Simulation summary

The phosphorus-arsenic pair (P_Ge–As_Ge) in germanium-I (at the measured lattice, charge 0, atom: As with 3 Ge at 2.47 Å, part of the defect) was studied in r2SCAN, where its net Bader charge on As in the ground state equals -0.32 e.

Within r2SCAN on r2SCAN+rVV10 geometries, a surface As atom (bonded to H and 3 Ga; 0.4 Å below the adsorbate-free surface's top heavy atom) beside reacted HCl (split into Cl (on Ga) and H (on As)) on bare GaAs(110) (coverage 0.74 per nm²) (remark: other products may be lower) is found to have a net Bader charge of the arsenic atom in the ground state of -0.32 e and a final-state Bader charge of As, including the core-hole charge of -0.41 e.

An As atom (bonded to 3 H, and to Mo of the surface) of intact adsorbed AsH3 on (110) surface of molybdenum with a 2×1 superstructure of oxygen in threefold hollows at half-monolayer coverage (adsorption density 0.89 nm⁻²) was studied in r2SCAN on r2SCAN+rVV10 geometries (remark: at best metastable, as a reacted form is lower), where its net Bader charge of the arsenic atom in the ground state equals 0.70 e, its final-state Bader charge of As, including the core-hole charge equals 0.42 e and its extra electrons in the adsorbate's Bader volumes with the core hole relative to the ground state (overestimate of charge transfer) equals 0.66.

Within r2SCAN, a titanium-on-gallium substitution in CuAu-I ordered In0.5Ga0.5As (P-4m2) (In and Ga in alternate (001) planes (the real alloy is mostly random), charge +1, atom: As with 1 Ti at 2.48 Å, 1 Ga at 2.51 Å and 2 In at 2.67 Å, 2.5 Å from the defect) is found to have a net Bader charge on As in the ground state of -0.89 e and a change in As Bader charge relative to the perfect crystal of -0.20 e.

Within r2SCAN (VASP), As substituting for Ru at an intrinsic stacking fault (ISF) on (111) in elemental ruthenium (Fm-3m) is found to have a Q_Bader(As), site nearest the fault plane of -0.1 e, a minimum As–Ru separation for the site nearest the fault plane of 2.688 Å, an off-center displacement of As at the site closest to the fault plane of 0.06 Å, a net atomic charge of As from Bader analysis, far from the fault of -0.2 e, a shortest nearest-neighbour distance d(As–Ru) at a site remote from the fault of 2.726 Å and an off-center displacement of As far from the fault of 0.00 Å.

Within r2SCAN, the hydrogen-arsenic pair (H_i–As_N) in wurtzite gallium mononitride (charge +1, atom: As with 4 Ga at 2.27 to 2.28 Å, part of the defect) is found to have a net Bader charge on As in the ground state of -0.93 e.

A missing arsenic atom in zinc-blende aluminium arsenide (charge +1, atom: As with 4 Al at 2.45 to 2.49 Å, 4.0 Å from the defect) was studied in r2SCAN (remark: the vacancy's electrons may be shared out unevenly), where its net Bader charge on As in the ground state equals -1.97 e and its change in As Bader charge relative to the perfect crystal equals 0.02 e.

As substituting for Ir at an intrinsic stacking fault (ISF) on (111) in iridium (Fm-3m) was studied in r2SCAN, where its Q_Bader(As), site nearest the fault plane equals 0.36 e, its nearest-neighbor distance of As on the site nearest the fault plane equals 2.694 Å, its net atomic charge of As from Bader analysis, far from the fault equals 0.35 e, its dNN(As) far from the fault equals 2.726 Å and its relaxation volume at a bulk-like site far from the fault plane equals 1.3 Å³.

As replacing O at the I1 fault, (0001) plane, in zinc monoxide (P6_3mc) (charge state -1) was studied in r2SCAN, where its Q_Bader(As), site nearest the fault plane equals -0.92 e, its nearest-neighbor distance of As on the site nearest the fault plane equals 2.28 Å, its net atomic charge of As from Bader analysis, far from the fault equals -0.92 e and its dNN(As) far from the fault equals 2.28 Å.